First-principles data

At the PET-MAD-S 1.6 (machine-learned potential) level, Ti3V2CN4 (space group R3m) shows a B0 of 268 GPa.